Fe4C [Pm-3m], using the V4C cell parameters by DFT-PBEsol → density of states within about 0.2 eV of the Fermi energy 1.095 states/eV per atom, DOS spin polarization near EF -44.27 %, largest local spin magnetic moment μ_spin 3.050 Bohr magnetons
Ir2Pd [I4/mmm] by DFT-PBE → density of states within about 0.2 eV of the Fermi energy 1.334 states/eV per atom
MgCuPCl [Pmm2] by DFT-PBE → density of states within about 0.2 eV of the Fermi energy 0.258 states/eV per atom, mean carrier speed at the Fermi energy 4.657 10⁵ m/s
Fe3Co [Cmmm] by DFT (LDA) → density of states within about 0.2 eV of the Fermi energy 1.097 states/eV per atom, mean carrier speed at the Fermi energy 2.857 10⁵ m/s, DOS spin polarization near EF -6.08 %, largest local spin magnetic moment μ_spin 2.323 Bohr magnetons
LiZn [R-3m], 1.5 GPa by DFT-PBEsol → density of states within about 0.2 eV of the Fermi energy 0.325 states/eV per atom, mean carrier speed at the Fermi energy 9.778 10⁵ m/s
AuCrS2 [P-3m1], using the AuCrSe2 cell parameters by DFT-PBE → density of states within about 0.2 eV of the Fermi energy 0.211 states/eV per atom, mean carrier speed at the Fermi energy 3.136 10⁵ m/s, DOS spin polarization near EF 48.69 %, largest local spin magnetic moment μ_spin 3.127 Bohr magnetons
fluorite-type Al2Cu by DFT-PBEsol → density of states within about 0.2 eV of the Fermi energy 0.280 states/eV per atom, mean carrier speed at the Fermi energy 11.49 10⁵ m/s
Rb2KVF6 [Fm-3m] by DFT-PBEsol → density of states within about 0.2 eV of the Fermi energy 0.755 states/eV per atom, DOS spin polarization near EF 100 %
Zr2Si [I4/mcm], (001)-plane biaxial strain: +1.5% by DFT (LDA) → density of states within about 0.2 eV of the Fermi energy 0.499 states/eV per atom
Ir2Cu [I4/mcm], (001)-plane biaxial strain: -2% by DFT-PBEsol → density of states within about 0.2 eV of the Fermi energy 1.565 states/eV per atom, strain energy per atom 11.24 meV per atom, mean in-plane normal stress in the tension-positive convention -6.282 GPa
Cu6GaPb [Pmm2], -3% uniaxial strain along [100], other dimensions held by PW91 → density of states within about 0.2 eV of the Fermi energy 0.283 states/eV per atom
Zr2TiPdSi4 [Pm] by DFT-PBEsol → density of states within about 0.2 eV of the Fermi energy 0.616 states/eV per atom
TiWSi4 [Amm2], (001)-plane biaxial strain: -2.4% by DFT-PBEsol → density of states within about 0.2 eV of the Fermi energy 0.578 states/eV per atom, mean in-plane normal stress in the tension-positive convention -6.513 GPa
NbWSe3Te [P3m1], +1% biaxial strain in the (0001) plane by rev-vdW-DF2 → density of states within about 0.2 eV of the Fermi energy 0.514 states/eV per atom, strain energy per atom 2.348 meV per atom, mean in-plane normal stress in the tension-positive convention 1.766 GPa
WNbSi2 [Immm], using the TiNbSi2 cell parameters by DFT-r2SCAN → density of states within about 0.2 eV of the Fermi energy 0.556 states/eV per atom, mean carrier speed at the Fermi energy 7.129 10⁵ m/s
Ru9Pt [P-6m2] by DFT-PBEsol → density of states within about 0.2 eV of the Fermi energy 0.852 states/eV per atom